Computed values

At the rev-vdW-DF2 level, RbKPtC$_{2}$ in No. 156 shows an average volume per atom of 25.2 Å³ per atom.
At the DFT (PBEsol) level, ordered InP$_{0.2}$Sb$_{0.8}$ in No. 82 shows a lowest optical-branch frequency at the BZ center (negative for an imaginary mode) of 47.43 cm^-1, a mean phonon thermal conductivity κ$_{ph}$ at a temperature of 300 K of 8.502 W/mK, a κ$_{L}$ perpendicular to c at room temperature of 8.570 W/mK, a κ$_{ph}$ ∥ c at room temperature of 8.367 W/mK and an isotropic average of the lattice thermal conductivity tensor at room temperature in the absence of isotopic disorder of 8.529 W/mK.